Computed values

1. zinc-blende AlAs (F4̄3m, cubic), Zr-for-Al substitution (Zr_Al), N_defect = 1e20 cm^-3, charge state +1, free-carrier scattering omitted: PBEsol (partly with r²SCAN force constants) + T-matrix and Boltzmann transport (remark: the same calculation in r2SCAN missed its lab check on dopants that give free carriers; the defect's scattering is probably a little low) lattice thermal conductivity at 200 K 35.3 W/(m K), lattice thermal conductivity at 400 K 20.9 W/(m K), lattice thermal conductivity at 600 K 15.0 W/(m K)
2. zinc-blende GaAs, Mn-for-Ga substitution (Mn_Ga), defect charge -1, spin moment 5 μB, concentration 1·10²⁰ cm⁻³, neglecting scattering by free electrons and holes: r²SCAN + T-matrix and Boltzmann transport (remark: this method missed its lab check on dopants that give free carriers; the defect's scattering is probably a little low; leaves out scattering by the defect's spin or reorientation) lattice thermal conductivity at 200 K 45.8 W/(m K), lattice thermal conductivity at 400 K 24.1 W/(m K), lattice thermal conductivity at 600 K 16.1 W/(m K)
3. α-Ga2O3 (R-3c), interstitial H, charge +1, no free-carrier scattering, 1e20 defects/cm³, averaged over directions: r²SCAN + T-matrix and Boltzmann transport (remark: this method missed its lab check on dopants that give free carriers; the defect's scattering is probably a little low) lattice thermal conductivity at 200 K 25.3 W/(m K), lattice thermal conductivity at 400 K 11.2 W/(m K), lattice thermal conductivity at 600 K 7.33 W/(m K)
4. C (Fd3̄m, cubic), substitutional S dopant (S_C), N_defect = 1e20 cm^-3, charge state +2, free-carrier scattering omitted: PBEsol (partly with r²SCAN force constants) + T-matrix and Boltzmann transport (remark: the same calculation in r2SCAN missed its lab check on dopants that give free carriers; from a small supercell, whose images affect the defect strongly) lattice thermal conductivity at 200 K 2030 W/(m K), lattice thermal conductivity at 400 K 721 W/(m K), lattice thermal conductivity at 600 K 541 W/(m K)
5. zinc-blende SiC, Li-for-Si substitution (Li_Si), neutral charge state, spin moment 3 μB, defect density 1×10²⁰ cm⁻³: HSE06 (partly with r²SCAN force constants) + T-matrix and Boltzmann transport (remark: the same calculation in r2SCAN missed its lab check; leaves out scattering by the defect's spin or reorientation; may not be converged in the phonon mesh; the change in the bonds probably reaches beyond the atoms calculated; from a small supercell, whose images affect the defect strongly) lattice thermal conductivity at 200 K 333 W/(m K), lattice thermal conductivity at 400 K 185 W/(m K), lattice thermal conductivity at 600 K 133 W/(m K)
6. zinc-blende Ge₀.₅Si₀.₅ (F4̄3m, cubic), Sn-for-Ge substitution (Sn_Ge), ordered structure, neutral charge state, defect concentration 1×10²⁰ cm⁻³: HSE06 (partly with r²SCAN force constants) + T-matrix and Boltzmann transport (remark: the same calculation in r2SCAN missed its lab check; the real, disordered material conducts heat much less well) lattice thermal conductivity at 200 K 107 W/(m K), lattice thermal conductivity at 400 K 58.8 W/(m K), lattice thermal conductivity at 600 K 42.3 W/(m K)
7. wurtzite GaN (P6₃mc, hexagonal), Sc-for-Ga substitution (Sc_Ga), charge state 0, defect concentration 1×10²⁰ cm⁻³, orientational average: HSE06 (partly with r²SCAN force constants) + T-matrix and Boltzmann transport (remark: the same calculation in r2SCAN missed its lab check; from a small supercell, whose images affect the defect strongly) lattice thermal conductivity at 200 K 267 W/(m K), lattice thermal conductivity at 400 K 133 W/(m K), lattice thermal conductivity at 600 K 88.6 W/(m K)
8. β-Si₃N₄, P-for-N substitution (P_N), neutral phosphorus relaxed away from the 6h nitrogen position, 1×10²⁰ defects per cm³, mean over crystal directions: r²SCAN + T-matrix and Boltzmann transport (remark: this method missed its lab check; may not be converged in the phonon mesh; this method makes the pure crystal's conductivity far too high) lattice thermal conductivity at 200 K 155 W/(m K), lattice thermal conductivity at 400 K 80.1 W/(m K), lattice thermal conductivity at 600 K 55.6 W/(m K)
9. rock-salt MgO, Cu interstitial (Cuᵢ), N_defect = 1e20 cm^-3, charge state +1, free-carrier scattering omitted: HSE06 (partly with r²SCAN force constants) + T-matrix and Boltzmann transport (remark: the same calculation in r2SCAN missed its lab check on dopants that give free carriers; the defect's scattering is probably a little low; may not be converged in the phonon mesh; rough, as an atom is too loosely held to be harmonic) lattice thermal conductivity at 200 K 44.7 W/(m K), lattice thermal conductivity at 400 K 27.0 W/(m K), lattice thermal conductivity at 600 K 18.7 W/(m K)
10. ZnInGaO4 (R3m), Sb on Zn's site, ordered model, charge +3, no free-carrier scattering, 1e20 defects/cm³, averaged over directions: r²SCAN + T-matrix and Boltzmann transport (remark: this method missed its lab check on dopants that give free carriers; the defect's scattering is probably a little low; the real, disordered material conducts heat much less well) lattice thermal conductivity at 200 K 28.0 W/(m K), lattice thermal conductivity at 400 K 13.5 W/(m K), lattice thermal conductivity at 600 K 9.15 W/(m K)
11. cubic BAs (F-43m), Sb on B's site, charge +2, no free-carrier scattering, 1e20 defects/cm³: PBEsol (partly with r²SCAN force constants) + T-matrix and Boltzmann transport (remark: the same calculation in r2SCAN missed its lab check on dopants that give free carriers; from a small supercell, whose images affect the defect strongly) lattice thermal conductivity at 200 K 182 W/(m K), lattice thermal conductivity at 400 K 124 W/(m K), lattice thermal conductivity at 600 K 98.5 W/(m K)
12. zinc-blende BP (F-43m), Sn on B's site, charge +1, no free-carrier scattering, 1e20 defects/cm³: HSE06 (partly with r²SCAN force constants) + T-matrix and Boltzmann transport (remark: the same calculation in r2SCAN missed its lab check on dopants that give free carriers; from a small supercell, whose images affect the defect strongly) lattice thermal conductivity at 200 K 214 W/(m K), lattice thermal conductivity at 400 K 121 W/(m K), lattice thermal conductivity at 600 K 90.6 W/(m K)
13. monoclinic ZrO2 (P21/c), Sn on Zr's site, neutral, 1e20 defects/cm³, averaged over directions: r²SCAN + T-matrix and Boltzmann transport (remark: this method missed its lab check; the host's anharmonic force constants fit less well than usual) lattice thermal conductivity at 200 K 15.0 W/(m K), lattice thermal conductivity at 400 K 7.49 W/(m K), lattice thermal conductivity at 600 K 5.24 W/(m K)
14. BN (F4̄3m, cubic), Y-for-B substitution (Y_B), neutral charge state, defect density 1×10²⁰ cm⁻³: r²SCAN + T-matrix and Boltzmann transport (remark: this method missed its lab check) lattice thermal conductivity at 200 K 324 W/(m K), lattice thermal conductivity at 400 K 251 W/(m K), lattice thermal conductivity at 600 K 223 W/(m K)
15. zinc-blende InP (F-43m), Pb on In's site, charge +1, no free-carrier scattering, 1e20 defects/cm³: PBEsol (partly with r²SCAN force constants) + T-matrix and Boltzmann transport (remark: the same calculation in r2SCAN missed its lab check on dopants that give free carriers; the defect's scattering is probably a little low) lattice thermal conductivity at 200 K 35.5 W/(m K), lattice thermal conductivity at 400 K 19.0 W/(m K), lattice thermal conductivity at 600 K 12.5 W/(m K)
16. wurtzite ZnO, C-for-O substitution (C_O), neutral defect with 2 unpaired electrons, concentration 1 × 10²⁰ cm⁻³, directionally averaged: PBEsol (partly with r²SCAN force constants) + T-matrix and Boltzmann transport (remark: the same calculation in r2SCAN missed its lab check; leaves out scattering by the defect's spin or reorientation; the change in the bonds probably reaches beyond the atoms calculated; from a small supercell, whose images affect the defect strongly) lattice thermal conductivity at 200 K 56.4 W/(m K), lattice thermal conductivity at 400 K 27.0 W/(m K), lattice thermal conductivity at 600 K 16.9 W/(m K)